## SmZrF₇ in #14
r²SCAN results
nearest neighbours (Zr–F): 2.01 Å
nearest neighbours (Sm–F): 2.24 Å